(110)-oriented stannite CuZn₂InSe₄ surface; r2SCAN+rVV10; γ_surf 0.56 J/m²
ZrCu8Cd3 (R3m), (0001) surface; r²SCAN; γ_surf 1.26 J/m²
(112̄1)-oriented CaPd₂Au₃ surface (P6/mmm, no. 191); r²SCAN (remark: perhaps lowered by a distortion); γ_surf 1.07 J/m²
(100)-oriented fcc terbium surface; r²SCAN; γ_surf 1.01 J/m²
HfTa2Te6 (C2/m), (20-1) surface; vdW-DF-cx; γ_surf 0.23 J/m²
Y3O4Br (Cmcm), (110) surface; r²SCAN; γ_surf 0.88 J/m²
(001)-oriented Sr₇CaTa₁₆O₄₈ surface (Cm, no. 8); r²SCAN; γ_surf 1.38 J/m²
(0001)-oriented RbTbTe₂ surface (R3̄m, no. 166); r2SCAN+rVV10 (remark: may be polar); γ_surf 0.95 J/m²
(312)-oriented Th₂Al surface (I4/mcm, no. 140); r²SCAN; γ_surf 1.28 J/m²
Ga2AlN3 (Cmc21), (100) surface; r2SCAN+rVV10; γ_surf 2.21 J/m²
(010)-oriented TaW surface (Cmmm, no. 65); r2SCAN+rVV10; γ_surf 3.29 J/m²
(131̄)-oriented Ta₁₁MoSi₂₄ surface (C2, no. 5); r²SCAN; γ_surf 2.29 J/m²
(110)-oriented cubic Laves phase ZrIr₂ surface; r²SCAN; γ_surf 2.16 J/m²
(311)-oriented HfRhCu₂ surface (F4̄3m, no. 216); r2SCAN+rVV10 (remark: perhaps lowered by a distortion); γ_surf 2.17 J/m²
Ba2Nb15O32 (R-3), (10-11) surface; r²SCAN; γ_surf 1.30 J/m²
(201̄)-oriented Au₂Ga₂Te₃Se surface (C2, no. 5); r2SCAN+rVV10; γ_surf 0.36 J/m²
(100)-oriented K₂TaNiSe₄ surface (C2/c, no. 15); r2SCAN+rVV10; γ_surf 0.22 J/m²
Sc4TiCo5 (P4/mmm), (111) surface; r2SCAN+rVV10; γ_surf 2.28 J/m²
(001)-oriented Zn₂SiS₄ surface (I4̄, no. 82); r2SCAN+rVV10; γ_surf 0.77 J/m²
(111)-oriented Sc₆Ga₂O surface (Fm3̄m, no. 225); r2SCAN+rVV10; γ_surf 1.38 J/m²
(311̄)-oriented SrCd₃O₄ surface (C2/m, no. 12); r²SCAN; γ_surf 0.66 J/m²
cubic Laves phase LaAl2 (Fd-3m), (110) surface; r²SCAN; γ_surf 1.16 J/m²
(013)-oriented MgCuAs surface (Pnma, no. 62); r2SCAN+rVV10; γ_surf 0.95 J/m²
(111)-oriented A15 Mo₃Pt surface; r²SCAN; γ_surf 2.90 J/m²